Simulation summary

- HfZrO4 (Pc), Sc on Hf's site next to a vacancy of O, polar orthorhombic phase, Hf and Zr in alternate (001) planes, charge 0, spin 1/2, on the O site with 2 Hf and 1 Zr at a mean 2.11 Å, about C1 symmetry, nucleus: O with 2 Zr at 2.05 to 2.16 Å and 1 Hf at 2.10 Å, 4.84 Å from the atom with the most spin: PBEsol on HSE06 geometries ¹⁷O A_iso -7.55 MHz, uniaxial hyperfine constant b of the oxygen-17 nucleus (A∥ = a + 2b) -2.65 MHz, ¹⁷O quadrupole coupling constant 1.10 MHz, net unpaired spin inside the atomic Voronoi polyhedron 0.039 electrons
- monoclinic HfO₂, (Mg_Hf–W_Hf) defect complex, charge +1, spin 1/2, about C1 symmetry, nucleus: O with 3 Hf at 2.04 to 2.18 Å, 2.75 Å from the atom with the most spin: r2SCAN on HSE06 geometries (remark: this charge is never the stable one; in a test radical the isotropic part was over 25% off the all-electron value) ¹⁷O A_iso -11.1 MHz, uniaxial hyperfine constant b of the oxygen-17 nucleus (A∥ = a + 2b) -9.18 MHz
- monoclinic ZrO₂, Ga_Zr, charge +2, spin 3/2, about C1 symmetry, nucleus: O with 1 Ga at 1.92 Å and 3 Zr at 2.22 to 2.47 Å, 3.25 Å from the atom with the most spin: r2SCAN on HSE06 geometries (remark: a lower, rearranged state exists; in a test radical the isotropic part was over 25% off the all-electron value) ¹⁷O A_iso -3.39 MHz, uniaxial hyperfine constant b of the oxygen-17 nucleus (A∥ = a + 2b) -3.20 MHz
- α-Al₂O₃, (N_O–Zr_Al) defect complex, charge -1, spin 1/2, about C1 symmetry, nucleus: O with 3 Al at 1.79 to 1.99 Å and 1 Zr at 2.09 Å, 2.09 Å from the atom with the most spin: PBEsol on HSE06 geometries ¹⁷O A_iso 2.87 MHz, uniaxial hyperfine constant b of the oxygen-17 nucleus (A∥ = a + 2b) -5.38 MHz, ¹⁷O quadrupole coupling constant -2.39 MHz, net unpaired spin inside the atomic Voronoi polyhedron 0.067 electrons
- alpha-quartz SiO2 (P3221), Hg on Si's site, charge +1, spin 3/2, about C1 symmetry, nucleus: O with 2 Si at 1.60 to 1.62 Å, 2.54 Å from the atom with the most spin: r2SCAN on HSE06 geometries (remark: a lower, rearranged state exists; the ground state is unsure; in a test radical the isotropic part was over 25% off the all-electron value) ¹⁷O A_iso -7.69 MHz, uniaxial hyperfine constant b of the oxygen-17 nucleus (A∥ = a + 2b) -2.62 MHz
- periclase (MgO), Nb_Mg, charge +1, spin 1, about D4h symmetry, nucleus: O with 5 Mg at 2.06 to 2.13 Å and 1 Nb at 2.18 Å, 2.18 Å from the atom with the most spin, mean of 2 alike: r2SCAN on HSE06 geometries (remark: in a test radical the isotropic part was over 25% off the all-electron value) ¹⁷O A_iso -5.55 MHz, uniaxial hyperfine constant b of the oxygen-17 nucleus (A∥ = a + 2b) 2.98 MHz